Computed values

Calculations on the (100) face of TiNi2Cu [Pmmn] (4.2 Å slab) with PET-OMat-S (machine-learned potential) yield a specific surface energy of 1.95 J m-2.
With r2SCAN+D3(BJ)-ATM, we obtain for the (010) surface of Ga2Al3AsSb4 [Cm] (4.3 Å film) an electron affinity of 3.65 eV.
With r²SCAN, we obtain for the (101) face of ordered Sr0.5Ca1.5Zn [P4/mmm] (14.3 Å slab) a mean nearest-neighbour (NN) spacing of 3.212 Å, a slab thickness between the outermost nuclei of 12.60 Å and a minimum nearest-neighbour distance of 2.974 Å.
With r²SCAN, we obtain for a (001) film of CaMgS2 (about 8 Å thick (on the ordered crystal's own axes), with Cu for the outermost Mg) a mean density of states in a window of roughly ±0.2 eV centred on E_F of 0.508 states/eV per atom.